Computed values

| crystal | symmetry | system | theory | remark | result |
|---|---|---|---|---|---|
| ZrNi6Al | P4/mmm | +3% biaxial strain in the (110) plane, other dimensions held | PBEsol | - | density of states within about 0.2 eV of the Fermi level 0.814 states/eV per atom; energy relative to the unstrained cell 28.05 meV/atom; mean in-plane stress, positive in tension 11.77 GPa |
| D1a MoNi$_4$ | - | (001) biaxial strain, ε$_∥$ = +3%, ε$_⊥$ = 0 | LDA | - | density of states within about 0.2 eV of the Fermi level 1.034 states/eV per atom; energy relative to the unstrained cell 34.61 meV/atom; mean in-plane stress, positive in tension 15.47 GPa |
| BaSnAs | P2$_1$/m | - | r²SCAN | doubtful | density of states within about 0.2 eV of the Fermi level 0.446 states/eV per atom |
| YZn$_2$Ge | P4/mmm | (001) biaxial strain, ε$_∥$ = +2.4%, ε$_⊥$ = 0 | r²SCAN+rVV10 | - | density of states within about 0.2 eV of the Fermi level 0.280 states/eV per atom; mean Fermi velocity 9.516 10⁵ m/s |
| TiIrCu | Cmcm | lattice fixed to that of ZrIrCu | r²SCAN | - | density of states within about 0.2 eV of the Fermi level 0.739 states/eV per atom |
| MnPbAl$_2$ | I4/mmm | lattice fixed to that of MnGaAl$_2$ | HISS | - | density of states within about 0.2 eV of the Fermi level 0.264 states/eV per atom; spin polarisation near the Fermi level 9.06 %; largest spin moment on one atom 4.066 μB |
| Cu$_5$Au | C2/m | lattice fixed to that of Cu$_5$In | HSE06 | - | density of states within about 0.2 eV of the Fermi level 0.226 states/eV per atom |
| OsPdP | F$\bar{4}$3m | - | r²SCAN-L | - | density of states within about 0.2 eV of the Fermi level 0.393 states/eV per atom; mean Fermi velocity 7.731 10⁵ m/s |